Computed values

Within DFT (PBEsol), Nb5Ni2 (space group I4/mmm, no. 139) (remark: doubtful) is found to have a Voigt–Reuss–Hill shear modulus of 44.10 GPa, a VRH Young's modulus of 123.0 GPa, a Poisson's ratio (Voigt–Reuss–Hill average) of 0.395, a longitudinal wave speed c_L in a polycrystal of 5.341 km s⁻¹, a polycrystalline shear wave velocity of 2.230 km s⁻¹ and a Debye temperature derived from elastic moduli of 300.8 K.

FeCo4Ga3 (space group Pmmm, no. 47) was studied in PBEsol+DMFT, where its maximum PM-phase persistent d-shell moment equals 2.571 μB and its largest unscreened (instantaneous) d-shell local moment equals 2.774 μB.

Ir8Li3MgGe4 (space group I4/mmm, no. 139) was studied in DFT (PBEsol), where its volume equals 13.2 Å3/atom.

LiLuRhSb (space group F-43m, no. 216) was studied in BLYP, where its lowest zone-center optical phonon frequency (negative if imaginary) equals 116.1 1/cm.